Calculated properties

## AgNi2GaF8 in Cmmm, orthorhombic, neutral Ni vacancy (V_Ni), calculated in a cell of 24 atoms
PBEsol results
max. atomic spin moment ms: 1.757 μ_B

## delafossite ScCuO2 in R-3m, rhombohedral, As at the Cu position (As_Cu), 1 out of 7
PBEsol+U results
remark: doubtful: differences from other cells or methods may come from unequal k-meshes, smearings or other settings
max. atomic spin moment ms: 0.866 μ_B

## Ag2CrBr6 in R-3
HSE06 results
max. atomic spin moment ms: 3.064 μ_B

## Zr3GeO8 in I-42m, Re substituting for Ge, 1 in 4
MS0 results
remark: doubtful: differences from other cells or methods may come from unequal k-meshes, smearings or other settings
max. atomic spin moment ms: 0.781 μ_B

## CsRb3Cd2Sn2 in Pm, monoclinic, neutral Sn vacancy (V_Sn) (8-fold site), calculated in a cell of 32 atoms
HSE06 results
max. atomic spin moment ms: 0.000 μ_B

## CsMoO3 in P21/m, monoclinic, (001) surface plane, 14.2 Å slab
TASK results
max. atomic spin moment ms: 0.995 μ_B

## Ca2MnO4 in Cmce, orthorhombic
PBEsol+U results
remark: not the ground state
max. atomic spin moment ms: 2.821 μ_B
measured: Ca2MnO4 (K2NiF4 type): ordered moment = 2 μB (for Mn, neutron diffraction)

## KMnSbI6 in P312, trigonal, (11-20) surface plane, 7.6 Å slab
HSE06 results
remark: doubtful: the result may have an error that comes from the set-up or the analysis
max. atomic spin moment ms: 4.607 μ_B

## LiSc2NbO6 in R3, rhombohedral, Ti at the Nb position (Ti_Nb), 1 out of 4
r2SCAN results
remark: doubtful: differences from other cells or methods may come from unequal k-meshes, smearings or other settings
max. atomic spin moment ms: 0.267 μ_B

## BaCuCrTeS2 in P21/m
HSE06 results
max. atomic spin moment ms: 3.204 μ_B

## M-GdTaO4
PBEsol results
max. atomic spin moment ms: 6.871 μ_B

## AmCl3 in P63/m, hexagonal, (0001) surface plane, 8.2 Å slab
r2SCAN results
max. atomic spin moment ms: 6.110 μ_B

## DyTaO4 in P2/c
r2SCAN results
remark: not the ground state
max. atomic spin moment ms: 4.919 μ_B

## Hf2Zr2S7Se in P3m1, trigonal, neutral Hf self-interstitial (Hf_i), calculated in a cell of 48 atoms
LDA results
max. atomic spin moment ms: 0.000 μ_B

## NpO in Fm-3m, cubic
LDA results
max. atomic spin moment ms: 2.900 μ_B

## Cs2VBr6 in Fm-3m
HSE06 results
max. atomic spin moment ms: 1.099 μ_B